Stillinger-Weber (force field) predicts that Cd2Zn4SSe5 in Cm has a shear modulus (Hill average) of 32.05 GPa, a Young's modulus (Hill average) of 82.55 GPa, a highest zone-centre vibration of the computed cell of 417.5 cm⁻¹, a Poisson's ratio (Hill average) of 0.288, a longitudinal speed of sound in a polycrystal of 4.507 km/s and a transverse speed of sound in a polycrystal of 2.461 km/s.

EAM (force field) gives Ni4CuAuAl10 in C2, monoclinic a shear modulus (Hill average) of 36.64 GPa, a Young's modulus (Hill average) of 97.69 GPa, a highest zone-centre vibration of the computed cell of 316.1 cm⁻¹, an energy of mixing from Ni2CuAl5 and Ni2AuAl5 in the P2 structure of -0.427 meV/atom, a Poisson's ratio (Hill average) of 0.333 and a longitudinal speed of sound in a polycrystal of 5.288 km/s.

MACE-MPA-0+D3(BJ) (machine-learned potential) predicts that SnSe5 in C2/m, monoclinic has a shear modulus (Hill average) of 12.15 GPa, a Young's modulus (Hill average) of 32.86 GPa and a Poisson's ratio (Hill average) of 0.352.

PET-MAD-S 1.6 (machine-learned potential) gives Mg5Zn4 in I4/mmm, tetragonal a shear modulus (Hill average) of 16.94 GPa, a Young's modulus (Hill average) of 45.77 GPa, an elastic constant C11 of 86.71 GPa, an elastic constant C12 of 30.29 GPa, an elastic constant C13 of 37.52 GPa and an elastic constant C33 of 76.17 GPa.

PET-OMat-S (machine-learned potential) gives Sc3BiTe2 in Immm, orthorhombic a shear modulus (Hill average) of 26.60 GPa, a Young's modulus (Hill average) of 69.51 GPa, a Poisson's ratio (Hill average) of 0.306, a longitudinal speed of sound in a polycrystal of 3.884 km/s, a transverse speed of sound in a polycrystal of 2.052 km/s and an elastic Debye temperature of 229.8 K.

MACE-MPA-0 (machine-learned potential) gives Ti2Mo3Si3 in Ibam, orthorhombic a shear modulus (Hill average) of 106.2 GPa, a Young's modulus (Hill average) of 275.0 GPa, a Poisson's ratio (Hill average) of 0.295, a longitudinal speed of sound in a polycrystal of 7.404 km/s, a transverse speed of sound in a polycrystal of 3.992 km/s and an elastic Debye temperature of 543.1 K.

PBEsol predicts that KMnSbI6 in P312, trigonal has a shear modulus (Hill average) of 4.57 GPa, a Young's modulus (Hill average) of 12.06 GPa, an elastic constant C11 of 25.69 GPa, an elastic constant C12 of 13.40 GPa, an elastic constant C13 of 8.19 GPa and an elastic constant C33 of 9.08 GPa.

PET-MAD-S 1.6 (machine-learned potential) gives Hf3TaNb2C6 in C2/m, monoclinic a shear modulus (Hill average) of 172.2 GPa, a Young's modulus (Hill average) of 420.3 GPa, a Poisson's ratio (Hill average) of 0.221, a longitudinal speed of sound in a polycrystal of 6.464 km/s, a transverse speed of sound in a polycrystal of 3.869 km/s and an elastic Debye temperature of 561.1 K.